Bis(ethylcyclopentadienyl)ruthenium adsorbed on a full inhibitor layer of ethanol (bound by EtOH → C2H5O* + ½ H2; 4.7 per nm²), less one molecule per cell, on pristine Cu(111) (in-plane cell area 1.48 nm²) was studied in transition-state theory on rev-vdW-DF2//r2SCAN+rVV10 (remark: not checked against measurements; with estimated vibrations), where its decadic logarithm of the molecular desorption rate constant in s⁻¹ at 150 °C equals 12.0. N on O's site in amorphous In-Zn oxide (In:Zn = 1:1) (at an O site originally bonded to Zn at 1.87 Å, Zn at 1.95 Å, In at 2.03 Å) was studied in DD-PBE0 (remark: a learned potential made the glass; not checked against measurements, and a related check on crystals missed; a single hole may be bound too weakly; one site in one model), where its effective correlation energy U equals 0.31 eV. Within r2SCAN+rVV10, the reaction [C4H8O]H* + Ru(EtCp)2 → [C4H8O]Ru(EtCp)* + EtCpH (Ru(EtCp)2 = bis(ethylcyclopentadienyl)ruthenium) at a full inhibitor layer of butanal (bound by butanal + H* → C4H9O*; 3.0 per nm²) on hydroxylated m-ZrO2(-111) with 4.5 × 10¹⁴ bridging OH/cm² (in-plane cell area 1.33 nm²) (remark: not checked against measurements) is found to have a reaction energy from the separated reactants to the adsorbed products of 1.00 eV. a random zinc-blende GaAs0.5Sb0.5 alloy was studied in r²SCAN, where its ⟨q_Bader(Ga)⟩ equals 0.57 e, its ⟨q_Bader(Sb)⟩ equals -0.40 e and its ⟨q_Bader(As)⟩ equals -0.74 e.